DFT results

When hcp Hf (20-23)[1-210] symmetric tilt boundary is calculated with r²SCAN, the smallest distance between two Hf atoms is 2.78 angstrom.